Calculated properties

compound	system	theory	remark	C_Q (e²qQ/h) of ¹⁷O [MHz]
low-density amorphous structure of InGaZnO4 at 5.24 grams per cubic centimetre	O atom (bonded to 2 In and 1 Zn at 1.96 to 2.12 Å), defect-free, quenched sample 1	LAK on r2SCAN geometries	such values missed their lab check; a learned potential made the glass	4.46
amorphous In-Ga-Zn oxide (In:Ga:Zn = 3:1:2)	O atom (bonded to 2 In and 1 Zn; 3.42 Å from the defect) at an O vacancy (charge 0; the missing O was bonded to 1 In, 2 Ga and 1 Zn; nearest metals In at 1.7 Å, Ga at 2.0 Å, Zn at 2.1 Å, Ga at 2.2 Å and In at 3.7 Å)	HSE06 on r2SCAN geometries	such values missed their lab check; a learned potential made the glass; it may ionize in a larger cell	5.36